Simulation summary

titanium manganese selenide Ti₆MnSe₂ (P-62m)
functional: r²SCAN
avg. Bader charge (Ti): 0.92 e
avg. Bader charge (Mn): -2.12 e
avg. Bader charge (Se): -1.70 e

intermetallic Cu₃Ag (Cmmm)
functional: r²SCAN
avg. Bader charge (Cu): 0.05 e
avg. Bader charge (Ag): -0.16 e

intermetallic V₃NiRu₄ (I4/mmm)
functional: r²SCAN
avg. Bader charge (V): 1.16 e
avg. Bader charge (Ni): -0.11 e
avg. Bader charge (Ru): -0.84 e

AlO₈P₂Sr (P-3m1)
functional: r²SCAN
avg. Bader charge (Sr): 1.71 e
avg. Bader charge (Al): 2.64 e
avg. Bader charge (P): 3.92 e
avg. Bader charge (O): -1.52 e

ScRuZn (I4mm)
functional: r²SCAN
avg. Bader charge (Sc): 1.50 e
avg. Bader charge (Ru): -1.24 e
avg. Bader charge (Zn): -0.26 e

rhodium copper boride RhCuB (Fdd2)
functional: r²SCAN
avg. Bader charge (Rh): -0.30 e
avg. Bader charge (Cu): 0.28 e
avg. Bader charge (B): 0.02 e

iridium silver boride Ir₂AgB₂ (I4/mmm)
functional: r²SCAN
avg. Bader charge (Ir): -0.53 e
avg. Bader charge (Ag): -0.02 e
avg. Bader charge (B): 0.54 e

intermetallic Ca₄Pd₂Al₃ (C2/m)
functional: r²SCAN
avg. Bader charge (Ca): 1.26 e
avg. Bader charge (Pd): -2.54 e
avg. Bader charge (Al): 0.01 e

As₂MgPd₇Sb₂ (I4/mmm)
functional: r²SCAN
avg. Bader charge (Mg): 1.62 e
avg. Bader charge (Pd): -0.40 e
avg. Bader charge (Sb): 0.41 e
avg. Bader charge (As): 0.16 e

CuAs2O6 (C2/c)
functional: r²SCAN+U
avg. Bader charge (Cu): 1.38 e
avg. Bader charge (As): 2.86 e
avg. Bader charge (O): -1.18 e

intermetallic ScCo₂Ni₄ (I4/mmm)
functional: r²SCAN
avg. Bader charge (Sc): 1.61 e
avg. Bader charge (Co): 0.03 e
avg. Bader charge (Ni): -0.42 e

Li3CeSb2 (P-3m1)
functional: r²SCAN
avg. Bader charge (Li): 0.86 e
avg. Bader charge (Ce): 1.57 e
avg. Bader charge (Sb): -2.07 e

intermetallic Co₂Ni₆Cu₃ (R-3m)
functional: r²SCAN
avg. Bader charge (Co): 0.13 e
avg. Bader charge (Ni): -0.06 e
avg. Bader charge (Cu): 0.03 e

Cl₆Cu₂NaSb (R-3)
functional: r²SCAN+rVV10
avg. Bader charge (Na): 0.88 e
avg. Bader charge (Cu): 0.67 e
avg. Bader charge (Sb): 1.67 e
avg. Bader charge (Cl): -0.65 e

CsCd2Cl5 (Cmcm)
functional: r²SCAN+rVV10
avg. Bader charge (Cs): 0.87 e
avg. Bader charge (Cd): 1.22 e
avg. Bader charge (Cl): -0.66 e

titanium nickel silicide Ti₃Ni₂Si₄ (C2/m)
functional: r²SCAN
avg. Bader charge (Ti): 1.39 e
avg. Bader charge (Ni): -0.98 e
avg. Bader charge (Si): -0.55 e